PtTe2, atomically thin sheet, uniaxial strain ε_xx = +0.75%, x ∥ shortest lattice vector by PBE => hole mass (harmonic mean over directions) 0.516 m_e, energy relative to the unstrained cell 0.396 meV/atom, uniaxial stress, positive in tension 0.439 N/m